hcp Ti, 4.5 GPa; r2SCAN meta-GGA (remark: doubtful); mean Fermi velocity ⟨v_F⟩ 3.092 10⁵ m/s